a Si dangling bond (backed by three Si) with added S near the interface of SiO2 on Si0.75Ge0.25(001) strained to Si, 0.8 Å into the Si0.75Ge0.25 from interface 2 by HSE06 (remark: one site in one model; a lower structure may be missing; the passivant also bonds to other atoms; the defect moves or rebonds away from this site; a nearby site is lower; this method missed its lab check) -> Et − Ev (+1/0), Si0.75Ge0.25 0.22 eV